Computed values

* Cs<sub>2</sub>Fe<sub>2</sub>P<sub>3</sub>O<sub>8</sub>F<sub>7</sub> (Aea2): r²SCAN+U electrons per atom (filled shells, O 2p) 5.1, band centre from the valence band top (filled shells, O 2p) -2.77 eV, electrons per atom (filled shells, F 2p) 5.6, band centre from the valence band top (filled shells, F 2p) -4.11 eV
* Rh<sub>2</sub>GeSb (Pmc2<sub>1</sub>): r²SCAN electrons per atom (filled shells, Rh 4d) 8.4, band centre from the Fermi level (filled shells, Rh 4d) -2.88 eV, electrons per atom (filled shells, Ge 4s) 1.5, band centre from the Fermi level (filled shells, Ge 4s) -8.96 eV, electrons per atom (filled shells, Ge 4p) 2.6, band centre from the Fermi level (filled shells, Ge 4p) -3.75 eV